ScAl2SiNO (R-3m) by MACE-MPA-0 (machine-learned potential) (remark: doubtful: it relaxed to a cell whose proportions differ from the given one's by over 8%) => heat of formation -1.42 eV/atom
Rb2Li2RhO4 (C2/m) by SevenNet-l3i5 (machine-learned potential) => heat of formation -1.31 eV/atom
Ti4GeSSe9 (Cm) by rev-vdW-DF2 => heat of formation -0.97 eV/atom
Nb2ReS6 (Cm) by r2SCAN+D3(BJ) => heat of formation -1.17 eV/atom